Simulation summary

monoclinic KCdFBrCl (space group Pm) (Pm order with 43% unlike pairs) was studied in PET-MAD-S 1.6 (machine-learned potential), where its energy per atom referenced to the Pm-ordered phase with 57% unlike pairs equals 1.894 meV atom⁻¹.